First-principles data

excess Bi atom in non-crystalline NbN, geometry-optimized from the largest cavities, site average by DFT-r2SCAN (remark: not checked against measurements; a learned potential made the glass; the glass settled further at some sites) -> solution energy referenced to bulk Bi 2.55 eV